Computed values

Crystal & Case & Method & Remark & Quadrupole coupling C_Q of ⁷¹Ga [MHz] & Field-gradient asymmetry η \\
\hline
InGaZnO₄ quenched into the amorphous state at 3 K ps⁻¹ & Ga atom (bonded to 5 O; 3.67 Å from the defect) at an O vacancy holding one H (charge +1; as H on metal; the missing O was bonded to 2 Ga and 2 Zn; nearest metals Zn at 1.6 Å, Zn at 2.2 Å, Ga at 2.3 Å, Ga at 2.6 Å and Ga at 3.5 Å) & r2SCAN meta-GGA & such values missed their lab check; a learned potential made the glass & 19.0 & 0.65 \\